Q: What does HSE06 give for substitutional selenium on the tellurium site in TaSiTe (space group P4/nmm, tetragonal) (sublattice concentration 1/8)?
A: The density of states within about 0.4 eV of the Fermi energy is 0.349 states/eV per atom.

Task: estimate the WC result for NiSi2 (space group Fm-3m).
Answer: density of states within about 0.4 eV of the Fermi energy 0.289 states/eV per atom

Q: What does r2SCAN give for CuAg7 (space group P-1, triclinic) (remark: doubtful: the k-mesh, or the interpolation on it, may be too coarse)?
A: The density of states within about 0.4 eV of the Fermi energy is 0.236 states/eV per atom.

Task: estimate the PBEsol result for Cu2MgCa2 (space group P-3m1, trigonal).
Answer: density of states within about 0.4 eV of the Fermi energy 0.680 states/eV per atom

Task: estimate the vdW-DF3-opt2 result for substitutional arsenic on the selenium site (site 3 of 4) in 4H(a)-tantalum diselenide (sublattice concentration 1/24).
Answer: density of states within about 0.4 eV of the Fermi energy 0.680 states/eV per atom

Task: estimate the AM05 result for substitutional chromium on the magnesium site in AlB2-type magnesium diboride (sublattice concentration 1/8).
Answer: density of states within about 0.4 eV of the Fermi energy 0.249 states/eV per atom, degree of spin polarisation around EF -0.34 %, total magnetic moment per cell 2.464 Bohr magnetons and largest atomic spin magnetic moment 2.133 Bohr magnetons

Q: What does PBEsol give for Bi substituting for Sn in UNi4Sn (space group F-43m) (1 in 4)?
A: The density of states within about 0.4 eV of the Fermi energy is 1.471 states/eV per atom, the degree of spin polarisation around EF is 46.13 %, the total magnetic moment per cell is 3.83 Bohr magnetons and the largest atomic spin magnetic moment is 1.105 Bohr magnetons.

Q: What does r2SCAN give for substitutional sulfur on the selenium site in Hf2Se3 (space group R-3, rhombohedral) (doped with 8.33% sulfur)?
A: The density of states within about 0.4 eV of the Fermi energy is 0.387 states/eV per atom.

Task: estimate the PBEsol result for Pd6ScMg (space group P4/mmm, tetragonal).
Answer: density of states within about 0.4 eV of the Fermi energy 0.845 states/eV per atom

Q: What does HSE03 give for Ba2MgCu3As4 (space group P-4m2)?
A: The density of states within about 0.4 eV of the Fermi energy is 0.174 states/eV per atom.

Task: estimate the HSE06 result for Hf substituting for Ca (site 2 of 3) in Ca5AuSi2 (space group Fmmm) (1 in 20).
Answer: density of states within about 0.4 eV of the Fermi energy 0.428 states/eV per atom

Q: What does OFR2 give for 6H-BaRuO3 (space group P63/mmc)?
A: The density of states within about 0.4 eV of the Fermi energy is 0.664 states/eV per atom.